## monoclinic Mn₂Fe [C2/m, no. 12], (100) slab, t_film = 8.6 Å
MEAM (force field) results
surface energy γ: 1.67 J m-2

## monoclinic ThTlTe₂Br [P2₁/m, no. 11], (010) slab, t_film = 8.9 Å
PET-OMat-S (machine-learned potential) results
surface energy γ: 0.32 J m-2

## hexagonal magnesium nitride [P6₃/mmc, no. 194], (101̄0) slab, t_film = 9.0 Å
HSE06 results
EA: 2.65 eV

## Cd4ZnTe5 [Cm]
rev-vdW-DF2 results
average electron effective mass: 0.05 mₑ

## monoclinic PdGeSe₄ [P2/m, no. 10], sheet, layer count 1
LDA results
calculated smallest valence-to-conduction band gap at the same k-point: 0.738 eV

## triclinic AlGa₃S₂Se₄ [P1, no. 1]
PET-MAD-S 1.6 (machine-learned potential) results
polycrystalline shear modulus in the Voigt-Reuss-Hill approximation: 22.07 GPa
modulus of elasticity (Hill average): 54.14 GPa
highest Gamma-point phonon wavenumber of the calculated cell: 472.7 cm^-1
mixing energy relative to Ga₂SSe₂ and Al₂SSe₂ in the Imm2 structure: 1.027 meV atom⁻¹
Hill-averaged Poisson ratio: 0.227
longitudinal acoustic velocity (polycrystalline average): 3.850 km s⁻¹

## AgBGeO4 [I-4]
r2SCAN results
lattice parameter a: 4.879 Å
unit cell dimension c: 7.039 Å

## tetragonal LaPt₂SnP [P4/nmm, no. 129], (110) slab, t_film = 6.7 Å
HISS results
WF: 4.11 eV

## tetragonal Sc₅CN₄ [I4/m, no. 87]
PET-OMAD-S (machine-learned potential) results
wavenumber of the lowest-lying optical phonon at the Brillouin zone centre (negative if imaginary): 245.1 cm^-1

## Pd4CuIn [C2/m], (010) surface, 7.6 Å film
HSE06 results
remark: doubtful: it includes the strain energy of another functional's geometry
surface energy γ: 1.45 J m-2

## AgGaOS [P21/c], (001) surface, 11.6 Å film
MACE-MPA-0 (machine-learned potential) results
surface energy γ: 0.31 J m-2

## K5H3F2 [C2/m], (010) surface, 3.8 Å film
MS1 results
EA: 0.52 eV

## trigonal Hf₃S₃Se₂Te [P3m1, no. 156], P substitutional on Te, substitution level 1/4
MACE-MPA-0 (machine-learned potential) results
remark: doubtful: it includes the strain energy of another functional's geometry
substitution energy E_sub: 0.77 eV

## Fe₅O₈, (110) film, t ≈ 10 Å, outermost O atoms replaced with Se
PBEsol results
net spin moment: 1.08 μB/atom

## Sc2Ni4GaGe3 [P-4m2], In substituting for Ge (4-fold site), 1 in 12
PBEsol results
substitution energy E_sub: 1.10 eV

## trigonal BaScIrO₆ [P312, no. 149]
r2SCAN results
lattice parameter a: 5.341 Å
unit cell dimension c: 5.678 Å
mass per unit volume: 5.569 g cm⁻³
mean nearest-neighbor separation: 2.007 Å
minimum nearest-neighbour distance: 1.898 Å